Calculated properties

compound, symmetry, case, method, remark, result
CrSe, P63/mmc, -, PBEsol, -, net spin moment 0.0 μB per atom
Y2InN3, P-3m1, at 15 GPa, PBEsol, -, static relative permittivity 34
hexagonal LiMg₂, P6₃/mmc, +1% [0001] uniaxial strain, PBE, -, strain averaged over the two transverse directions -0.078 %
L12 Pt₃Ga, -, -, PBE, doubtful, "near-Fermi-level density of states (DOS, window half-width ≈ 0.2 eV) 0.633 states/eV per atom"
cubic Ca₂AlBiO₆, Fm3̄m, at 6 gigapascals, HSE06@PBE, -, calculated band gap E_g 2.8 eV
tetragonal Mg₂ZrTiO₆, I4/m, -, r2SCAN, doubtful, harmonic mean of the directional hole effective masses 0.862 m_e
ScInO3, R32, -, PBE, -, formation enthalpy -2.5 eV/atom
rutile ZnF2, P42/mnm, "+3% uniaxial strain along [001], other dimensions held", r2SCAN, -, electron effective mass 0.44 m_e
rhombohedral InGaAsSb, R3m, under biaxial strain of -2% in the (0001) plane, PBE, -, cell volume per atom 30 A^3/atom
trigonal Ga₅AlAs₅P, P3m1, -, GFN1-xTB (tight binding), -, Hill-averaged shear modulus G_H 26.43 GPa; Hill-averaged Young's modulus 67.17 GPa; C11 91.87 GPa; C12 35.12 GPa; C13 18.40 GPa; C33 111.7 GPa
trigonal Ga₂AlSb₃, P3m1, "biaxially strained by +1.6% in the (0001) plane, cell otherwise fixed", PBE, -, avg. NN distance r_NN 2.716 angstrom; minimum first-shell distance around Sb 2.712 angstrom; largest Sb–ligand distance in the first coordination shell 2.723 angstrom
CuSn2ZnO4, P4/nmm, -, rVV10, -, highest spin moment of any atom 0.106 μ_B